Calculated properties

When Cd1 Ge1 O8 Zn5 (space group Immm) is calculated with HSE06, the computed band gap is 2.35 eV.
When C6H11AuCl2S3 (space group P212121) is calculated with HSE06+D3, the computed smallest direct gap is 4.716 eV and the hole mass (harmonic mean over directions) is 4.886 m_e.